compound & symmetry & system & functional & remark & calculated band gap [eV] & experimental value \\
\hline
YGa₁₂ & Fm3̄m & - & HSE06 hybrid DFT & - & 0.00 & - \\
C14H12O8S4 & P-1 & - & PBEsol+D3(BJ) & - & 0.92 & - \\
UIr2Ge2 & I4/mmm & +1% biaxial strain in the (001) plane & PBEsol+SOC & not the ground state; doubtful & 0.00 & - \\
SrPdFeAs2 & F222 & - & DFT-LDA & - & 0.00 & - \\
GaSbO₄ & C2/m & shear strain of +0.75% between the [010] and [001] directions & HSE06 hybrid DFT & - & 3.22 & - \\
tetragonal PtS & - & -1.5% equibiaxial strain in (001) & HSE06@PBE & - & 1.44 & unstrained PtS (P42/mmc): optical gap = 0.8 eV (300 K, direct) \\
NaCdCl₃ & R3̄ & fixed NaCdBr₃ cell & DD-PBE0 & - & 6.34 & - \\
Mg₅In & Amm2 & - & WC & - & 0.00 & - \\
Ga2SiO5 & Pnma & at 9 GPa & HSE06 hybrid DFT & - & 5.83 & - \\
B4N3P & Amm2 & - & r2SCAN meta-GGA & - & 0.77 & - \\
TaMo3 & Immm & - & DFT-LDA & - & 0.00 & - \\
Ba₄Pt & Pm3̄m & (001) in-plane biaxial strain of +1.5%, no out-of-plane cell relaxation & HISS & - & 0.00 & - \\
HfMoSi₂C₄ & P3m1 & fixed TiMoSi₂C₄ cell & HSE06 hybrid DFT & - & 0.00 & - \\
ScSb₃Se₆ & R3̄m & - & rev-vdW-DF2 & doubtful: the gap is so narrow that the bands may be crossed or inverted & 0.07 & - \\
Sn₅GeN₈ & R3̄m & - & PBE0 & - & 2.15 & - \\
Y₆CuAuAl₄ & I4/mmm & - & r2SCAN+rVV10 & - & 0.00 & - \\